Calculated properties

Mo replacing Ti in rutile TiO2 (space group P42/mnm) (charge 0, spin 1, about C2h symmetry, nucleus: Mo with 6 O at 1.97 to 2.05 Å, part of the defect and with the most spin) was studied in HSE06 (remark: transition-metal guests' couplings missed their lab check; the orbital term is left out, and may be large), where its ⁹⁵Mo Fermi contact coupling equals 78.4 MHz and its anisotropic ⁹⁵Mo hyperfine constant b (A∥ = a + 2b) equals -15.8 MHz.
Mo replacing In in bixbyite In2O3 (charge +1, spin 1, on the In site with 6 O at a mean 2.19 Å, about C2 symmetry, nucleus: Mo with 6 O at 2.01 to 2.16 Å, part of the defect and with the most spin) was studied in PBEsol on HSE06 geometries (remark: transition-metal guests' couplings missed their lab check; the orbital term is left out, and may be large), where its ⁹⁵Mo Fermi contact coupling equals 44.2 MHz and its anisotropic ⁹⁵Mo hyperfine constant b (A∥ = a + 2b) equals -7.64 MHz.